Calculated properties

Pb2Sn2S3Te in P-1, (100) surface, 13.8 Å film / r2SCAN+rVV10 (remark: doubtful: the cells may differ in a second way, such as a distortion that only some of them made, so their differences needn't come from the stated change) / E<sub>vac</sub> − E<sub>VBM</sub>: 5.09 eV
TaNbCr<sub>3</sub>Co in P2/m / SevenNet-l3i5 (machine-learned potential) / average volume per atom: 13.6 Å³/atom
ordered MnP<sub>0.25</sub>Sb<sub>0.5</sub>As<sub>0.25</sub> in Pm / DFT-PBEsol / lattice parameter a: 5.630 Å / lattice constant b: 3.419 Å / lattice parameter c: 6.275 Å / mass per unit volume: 7.825 g/cc / mean NN distance: 2.352 Å / mean interatomic distance between arsenic and its 6 nearest neighbouring atoms: 2.542 Å
Ni<sub>3</sub>GeTe<sub>2</sub> in P6<sub>3</sub>/mmc / rVV10 / electronic density of states near the Fermi level (within about 0.4 eV): 0.630 states/eV per atom / VRH shear modulus G: 20.63 GPa / aggregate Young's modulus Y (VRH): 55.14 GPa / elastic stiffness coefficient c<sub>11</sub>: 128.1 GPa / elastic stiffness coefficient c<sub>12</sub>: 87.70 GPa / elastic stiffness coefficient c<sub>13</sub>: 23.36 GPa